rMS-RPBEl predicts that In3AsS3(010) [Cm] (film 4.0 angstroms in thickness) (remark: doubtful) has an ionization energy of 5.74 eV.
hybrid DFT (HSE06) gives SnSi3(010) [Imm2] (H-terminated 6.6 Å slab) an ionization energy of 4.78 eV.
DFT-LDA predicts that the (010) surface of CsVO3 [Pbcm] (18.2 Å film) has an ionization energy of 6.00 eV.
DFT (r2SCAN) gives the (010) surface of Mg3Se2Te [Cc] (6.5 Å film) an ionization energy of 6.03 eV.
DFT (PBEsol) predicts that AgYBaSe3(110) [Cmcm] (film 8.1 angstroms in thickness) has an ionization energy of 4.71 eV.
GAM gives the point defect Cu(Zn) in a sheet of ZnSnS2 (1 out of 8) (remark: doubtful) an ionization energy of 5.72 eV.
MS0 predicts that In4PAsSb2(11-20) [P3m1] (film 11.0 angstroms in thickness) has an ionization energy of 4.84 eV.
rev-vdW-DF2 predicts that a sheet of HfSeH2 [R-3m] (2 layers) has an ionization energy of 5.67 eV.
DFT-LDA predicts that the point defect Cl(F) (2-fold site) in a sheet of PtOF2 (1 out of 16) (remark: doubtful) has an ionization energy of 8.23 eV.
DFT-LDA predicts that an isolated sheet of HBiSe2O6 [Cc] (thickness of 2 layers) (remark: doubtful) has an ionization energy of 6.21 eV.
hybrid DFT (HSE06) gives the (010) surface of K2S2O5 [P21/m] (12.3 Å film) an ionization energy of 6.37 eV.
hybrid DFT (HSE06) predicts that the (11-20) surface of ScIn3GaN5 [R3m] (5.2 Å film) has an ionization energy of 5.27 eV.